* gaseous MoCpMe2⁺, triplet, cation of: (cyclopentadienyl)dimethylmolybdenum: ωB97X-D3(BJ) (remark: a ground state's spin is unsure) Hirshfeld atomic charge of Mo 0.77 e, total Hirshfeld charge of the cyclopentadienyl group 0.33 e, minimum Hirshfeld partial charge on any one CH3 ligand -0.08 e, q_max (Hirshfeld, single CH3 ligand) -0.02 e, Hirshfeld spin on Mo 1.79, Hirshfeld spin density on the cyclopentadienyl ligand 0.13
* α-quartz germania, oxygen divacancy, charge +1, spin 1/2, about C1 symmetry, nucleus: Ge with 2 O at 1.78 Å and 1 Ge at 2.56 Å, with the most spin: r2SCAN on HSE06 geometries (remark: this charge is never the stable one) e²qQ/h of ⁷³Ge 31.1 MHz, site spin magnetisation (Voronoi-cell integration) 0.483 electrons
* wurtzite Al0.67Sc0.33N with B on 16.7% of the cation sites, (0001) film at -3% biaxial strain, one quasi-random Al24Sc16B8N48 cell: r2SCAN (remark: not checked against measurements) low-frequency dielectric constant for E ⊥ c, clamped cell 11.03, ε∥(0) for E ∥ c at fixed strain 15.85
* hydrogen interstitial defect in a-Ga-Zn-O, Ga/Zn = 1/1, site-averaged: r2SCAN (remark: a learned potential made the glass; not checked against measurements; some of its traps are shallow in r2SCAN, and may ionise in a larger cell) energy of a hydroxyl with two nearby trapped electrons relative to the hydride in charge state -1 -0.11 eV